Calculated properties

compound, symmetry, functional, result
CuPd9Fe2, P4/mmm, r²SCAN, Fe–Pd nearest-neighbor distance 2.68 Å; nearest-neighbour spacing d(Pd–Pd) 2.72 Å; Pd–Cu nearest-neighbor distance 2.73 Å
Zr3Sc5, Pmm2, r²SCAN, average QTAIM charge of Sc 0.57 e; average QTAIM charge of Zr -0.79 e
Cs3SrIn3I8, R-3m, r²SCAN+rVV10, ΔE_hull 70 meV atom⁻¹; cohesion energy 2.85 eV/atom; ρ 4.03 g/cc; DFT+SOC formation energy -1.240 eV/atom
GaNiCo2Sc4, R-3m, r²SCAN, Re(ε) at 633 nm 4.8; dielectric loss factor ε″ at 633 nm wavelength 15
InYb2, Pnma, r²SCAN, "lightness (L*) 80; CIELAB a* 0.00; CIELAB b* (+ yellow, − blue) 1; chroma (C*_ab) 1"
PdPt9In2, P4/mmm, r²SCAN, free-carrier plasma energy without interband screening 3.91 eV; unscreened plasma energy (minimum over polarisation directions) 3.35 eV; lowest bulk plasmon energy 23.68 eV; LSPR quality factor −ε′/ε″ (λ = 633 nm) 0.52; solar absorptance at zero transmittance 31 %; fraction of daylight transmitted by a 10-nm-thick film 20 %
Pu3CdTl4O12, Im-3m, r²SCAN, computed band gap with SOC 0.18 eV
SrIn4Ga3, P4/mmm, r²SCAN, average QTAIM charge of Sr 1.40 e; average QTAIM charge of In -0.04 e; average QTAIM charge of Ga -0.42 e